Computed values

Compound & Symmetry & Theory & Remark & Pugh ratio (K/G) & Speed of longitudinal sound waves [km s⁻¹] & v$_t$ [km s⁻¹] & Average speed of sound [km s⁻¹] & T$_{Debye}$ [K] & Amorphous limit of the lattice thermal conductivity [W/(m K)] \\
\hline
rhombohedral Sc$_8$CS$_3$ & R$\bar{3}$m & r2SCAN meta-GGA & metallic, and in good metals electrons carry most of the heat & 1.65 & 6.35 & 3.68 & 4.08 & 447 & 1.0 \\
antiperovskite copper palladium nitride & - & r2SCAN meta-GGA & metallic, and in good metals electrons carry most of the heat & 2.75 & 5.44 & 2.69 & 3.02 & 400 & 1.2 \\
monoclinic Ba$_6$BiP$_3$ & P2$_1$/m & r²SCAN+rVV10 & - & 2.47 & 3.10 & 1.59 & 1.78 & 155 & 0.30 \\
orthorhombic LaCo$_2$Si & Cmcm & r2SCAN meta-GGA & metallic, and in good metals electrons carry most of the heat & 2.21 & 4.91 & 2.61 & 2.91 & 336 & 0.85 \\
UB12H12 & P31c & r2SCAN meta-GGA & - & 1.45 & 4.35 & 2.61 & 2.88 & 409 & 1.2 \\
rhombohedral Mg$_4$ScNb$_3$N$_8$ & R$\bar{3}$m & r2SCAN meta-GGA & metallic, and in good metals electrons carry most of the heat & 1.39 & 8.91 & 5.40 & 5.97 & 811 & 2.3 \\
tetragonal La$_4$YSb$_5$ & I4/m & r²SCAN+rVV10 & metallic, and in good metals electrons carry most of the heat & 1.72 & 4.11 & 2.35 & 2.62 & 241 & 0.47 \\
rhombohedral Mg$_3$Rh$_4$Zn & R$\bar{3}$m & r2SCAN meta-GGA & metallic, and in good metals electrons carry most of the heat & 2.05 & 5.43 & 2.95 & 3.30 & 404 & 1.1 \\
monoclinic Ba$_8$Mg$_2$Ag & C2/m & r2SCAN meta-GGA & - & 1.88 & 2.31 & 1.29 & 1.43 & 116 & 0.20 \\
monoclinic Y$_5$S$_6$ & C2/m & r2SCAN meta-GGA & metallic, and in good metals electrons carry most of the heat & 1.57 & 5.86 & 3.44 & 3.81 & 400 & 0.88 \\
orthorhombic BaYCuTe$_2$S & Cmcm & r²SCAN+rVV10 & - & 1.59 & 4.03 & 2.35 & 2.61 & 257 & 0.53 \\
tetragonal Rb$_2$Na$_4$Co$_2$O$_5$ & P4$_2$/mnm & r²SCAN+U & - & 4.27 & 4.13 & 1.75 & 1.97 & 232 & 0.66 \\
triclinic Sr$_2$AgZnF$_8$ & P$\bar{1}$ & r2SCAN meta-GGA & - & 1.93 & 4.30 & 2.38 & 2.65 & 321 & 0.83 \\
orthorhombic K$_3$AsSe$_4$ & Pnma & r²SCAN+rVV10 & - & 1.79 & 3.03 & 1.71 & 1.91 & 180 & 0.36 \\
hexagonal ScMnGe & P$\bar{6}$2m & r2SCAN meta-GGA & metallic, and in good metals electrons carry most of the heat & 1.39 & 5.72 & 3.47 & 3.84 & 442 & 1.1 \\
tetragonal BaAuZn$_2$Sn & I4mm & r2SCAN meta-GGA & metallic, and in good metals electrons carry most of the heat & 2.32 & 3.40 & 1.78 & 1.99 & 205 & 0.46 \\
AgZn3F8 & Cm & r2SCAN meta-GGA & - & 2.49 & 3.82 & 1.96 & 2.19 & 275 & 0.77 \\
SrNiAlSi2 & I-4m2 & r2SCAN meta-GGA & metallic, and in good metals electrons carry most of the heat & 1.46 & 6.40 & 3.83 & 4.24 & 485 & 1.2 \\
La6GeAs5 & C2/m & r²SCAN+rVV10 & metallic, and in good metals electrons carry most of the heat & 1.97 & 4.39 & 2.42 & 2.69 & 259 & 0.54 \\
tetragonal C$_4$H$_{20}$FO$_4$P & I4$_1$/a & r²SCAN+rVV10 & - & 2.62 & 4.63 & 2.33 & 2.61 & 396 & 1.3 \\
orthorhombic Ba$_5$Ag$_6$ & Cmmm & r2SCAN meta-GGA & metallic, and in good metals electrons carry most of the heat & 2.07 & 2.62 & 1.42 & 1.59 & 145 & 0.28 \\
tetragonal SrRhAlSi$_2$ & I$\bar{4}$m2 & r2SCAN meta-GGA & metallic, and in good metals electrons carry most of the heat & 1.62 & 6.06 & 3.53 & 3.92 & 444 & 1.1 \\
tetragonal Sc$_5$Pt$_4$Al & P4/mmm & r2SCAN meta-GGA & metallic, and in good metals electrons carry most of the heat & 2.88 & 4.40 & 2.15 & 2.41 & 274 & 0.70 \\
rhombohedral Ba$_2$Mg$_{15}$Zn$_2$ & R$\bar{3}$m & r2SCAN meta-GGA & metallic, and in good metals electrons carry most of the heat & 1.57 & 4.83 & 2.83 & 3.14 & 318 & 0.67 \\